First-principles data

Q: What does r2SCAN meta-GGA give for Sc2InIrO8 [Cmmm]?
A: The mean phonon frequency (Sc) is 255 cm-1, the mean phonon frequency (In) is 157 cm-1, the mean phonon frequency (Ir) is 213 cm-1 and the mean phonon frequency (O) is 428 cm-1.

Q: What does r2SCAN meta-GGA give for orthorhombic Sc5As4S [#71]?
A: The plasma energy is 3.5 eV, the root mean square Fermi speed is 0.68 ×10⁶ m/s, the coupling weighted logarithmic mean phonon energy is 25 meV, the coupling weighted root mean square phonon energy is 27 meV, the lambda times mean square phonon energy is 120 meV² and the phonon energy below which half of lambda lies is 29 meV.

Q: What does r2SCAN+SOC give for free holes in tetragonal MgIn2Te4 [#82]?
A: The Seebeck coefficient at 900 K (doping 1e+18 per cm³) is 660 μV/K, the Seebeck coefficient at 900 K (doping 1e+19 per cm³) is 462 μV/K, the Seebeck coefficient at 900 K (doping 1e+20 per cm³) is 269 μV/K and the Seebeck coefficient at 900 K (doping 1e+21 per cm³) is 108 μV/K.

Q: What does r2SCAN+rVV10 give for orthorhombic CrH2C4PO4 [#64]?
A: The mean on site force constant (Cr) is 682 N/m, the mean on site force constant (H) is 140 N/m, the mean on site force constant (C) is 703 N/m, the mean on site force constant (P) is 409 N/m and the mean on site force constant (O) is 580 N/m.

Task: estimate the r2SCAN meta-GGA result for tetragonal ZrCuGe2 [#129].
Answer: phonon energy below which half of the resistivity at 77 K lies 19 meV

Task: estimate the HSE06+SOC result for SrCaZnN2 [I4mm].
Answer: undoped Seebeck coefficient (a, 900 K) 176 μV/K and undoped Seebeck coefficient (c, 900 K) -1069 μV/K

Task: estimate the HSE06+SOC result for orthorhombic ScTaCo2Sb2 [#31].
Answer: undoped carriers of each sign (600 K) 1.3e+15 per cm³ and undoped carriers of each sign (900 K) 1.5e+17 per cm³

Q: What does HSE06+SOC give for cubic ordered In0.25Al0.75Sb [#215]?
A: The undoped carriers of each sign (600 K) is 1.1e+14 per cm³ and the undoped carriers of each sign (900 K) is 1.6e+16 per cm³.

Task: estimate the r2SCAN+U+rVV10 and HSE06 result for FeTa2F12 [P-1].
Answer: static permittivity 5.6

Q: What does r2SCAN meta-GGA give for orthorhombic Sr(N3)2 [#70]?
A: The volume is 14.9 Å³/atom.

Q: What does r2SCAN meta-GGA give for tetragonal Cu2InBSe4 [#82] (T = 300 K)?
A: The lattice thermal conductivity within one 100 nm grain (a) is 1.9 W/(m K), the lattice thermal conductivity within one 100 nm grain (b) is 1.9 W/(m K) and the lattice thermal conductivity within one 100 nm grain (c) is 1.7 W/(m K).

Q: What does r2SCAN meta-GGA give for AgPdRhO4 [Imma] (at 600 K)?
A: The lattice thermal conductivity within one 100 nm grain (a) is 3.0 W/(m K), the lattice thermal conductivity within one 100 nm grain (b) is 2.7 W/(m K) and the lattice thermal conductivity within one 100 nm grain (c) is 2.9 W/(m K).